* tetragonal ordered TiTa0.5Nb0.5Co6 in P4/mmm, uniaxial strain ∥ [100]: -0.8%: PBEsol DOS within ~0.4 eV of E_F 1.249 states/eV per atom, strain energy 0.550 meV/atom, longitudinal stress in uniaxial tension (+) or compression (−) -1.794 GPa
* monoclinic Mo5CrN6 in C2/m, fixed Hf5CrN6 cell: optB86b-vdW total magnetic moment per atom 0.3 μ_B/atom
* tetragonal YbMn2Ge2 in I4/mmm, +1.6% (001) biaxial strain: PET-OMat-S (machine-learned potential) (remark: not the ground state) strain energy 4.935 meV/atom, ⟨σ_∥⟩ (tension positive) 2.896 GPa
* monoclinic Ir2Co8Ni in C2/m: r2SCAN+rVV10 DOS within ~0.4 eV of E_F 0.929 states/eV per atom, near-E_F spin polarization -62.91 %, maximum site-projected spin moment 2.009 μ_B
* triclinic Hf2ZrSnS8 in P-1, ordered variant in P-1: N12 (remark: doubtful) electron effective mass 0.52 mₑ
* triclinic C10H12Cl2AgN4O2 in P-1, external pressure of 6 GPa: r2SCAN+D3(BJ) first-shell N bond distance (max.) 1.331 Å, relative change in volume ΔV/V_0 -18.19 %
* orthorhombic BaNa2GeSSe3 in Cmc21: PET-OMAD-S (machine-learned potential) enthalpy of formation -1.1 eV per atom
* triclinic FePt3Ni2 in P1, ordered variant in P1: HSE06 DOS within ~0.4 eV of E_F 0.346 states/eV per atom, near-E_F spin polarization -28.54 %, maximum site-projected spin moment 3.628 μ_B